{"compound": "moissanite-6H (SiC)", "system": "+3% [0001] uniaxial strain", "observed": "SiC (6H, P63mc): hole mass = 1 m_e (p-type, Hall measurements)", "method": "r2SCAN+D3(BJ)", "hole effective mass (harmonic mean over directions) [m₀]": 0.656}
{"compound": "γ-Ge3N4", "space_group": "Fd-3m", "observed": "Ge3N4 (phase not stated): formation enthalpy = -63 kJ/mol, or -0.0933 eV/atom", "method": "WC", "remark": "doubtful: it includes the strain energy of another functional's geometry", "formation energy [eV/atom]": -0.10}
{"compound": "Al3VO6", "space_group": "R3", "method": "DFT-PBEsol", "average volume per atom [Å³ per atom]": 8.9}
{"compound": "LiSbO2", "space_group": "P4mm", "system": "-1.6% [110] uniaxial strain", "method": "HSE06@PBE", "remark": "doubtful: the step to a band edge, which was taken from another method's bands, may not hold here", "calculated band-gap energy [eV]": 2.16}
{"compound": "GeS", "system": "sheet", "method": "DFT-PBE", "remark": "doubtful: it relaxed to a cell whose proportions differ from the given one's by over 8%", "E_vac − E_VBM [eV]": 5.08}
{"compound": "SnTiBa2O6", "space_group": "Pmm2", "system": "+1.5% strain along [001], no Poisson relaxation", "method": "rigid-ion Morse (force field)", "remark": "doubtful", "strain-induced change in total energy [meV per atom]": 2.194, "axial stress under uniaxial loading (tensile positive) [GPa]": 3.413}
{"compound": "PbSi7C8", "space_group": "P3m1", "system": "+1.5% [0001] uniaxial strain", "method": "PET-MAD-S 1.6 (machine-learned potential)", "average volume per atom [Å³ per atom]": 11.4}
{"compound": "LaCrO3", "space_group": "Pnma", "system": "spins alternating (110) planes", "observed": "LaCrO3 (Pnma): density = 6.7 g/cm³", "method": "DFT-PBE", "crystal density [g/cm³]": 6.662, "average nearest-neighbour interatomic distance [angstrom]": 2.076}
{"compound": "TiPbN2", "space_group": "R-3m", "method": "DFT-PBE", "average volume per atom [Å³ per atom]": 13.3}
{"compound": "ZrHfSe4", "system": "atomically thin sheet, in-plane uniaxial ε = +1.2%, ⊥ shortest lattice translation", "method": "GLLB-SC", "hole effective mass (harmonic mean over directions) [m₀]": 0.210}
{"compound": "Heusler FeCo2Ge", "space_group": "Fm-3m", "method": "DFT-PBE", "lowest zone-centre optic mode frequency (negative when imaginary) [cm^-1]": 200.7}
{"compound": "TaSbS5", "space_group": "I4mm", "method": "DFT-PBE", "average volume per atom [Å³ per atom]": 35.9}
{"compound": "Ti3HfO8", "space_group": "Cm", "system": "+3.6% biaxial strain parallel to (001), zero out-of-plane strain", "method": "DFT-PBEsol", "average nearest-neighbour interatomic distance [angstrom]": 1.883, "shortest center-to-vertex distance in the O coordination polyhedron [angstrom]": 1.745, "longest center-to-vertex distance in the O coordination polyhedron [angstrom]": 2.510}
{"compound": "PbCd3Se4", "space_group": "Amm2", "method": "DFT-HSE06", "calculated smallest direct gap [eV]": 1.783}
{"compound": "ZrHf3S8", "space_group": "Pmm2", "method": "HSE06@PBE", "calculated smallest direct gap [eV]": 1.763}
{"compound": "ZnBe3O4", "space_group": "I-42m", "system": "under biaxial strain of +0.5% in the (001) plane", "method": "DFT-PBEsol", "strain-induced change in total energy [meV per atom]": 0.284, "mean in-plane stress (negative in compression) [GPa]": 1.325}